{"formula": "Si", "case": "point defect Tc_Si, charge +1, spin 1, about Td symmetry, nucleus: Tc with 4 Si at 2.41 to 2.42 Å, part of the defect and with the most spin", "xc": "r²SCAN on HSE06 geometries", "remark": "not checked against measurements; not fully relaxed", "quadrupole coupling eQVzz/h of ⁹⁹Tc [MHz]": 0.00}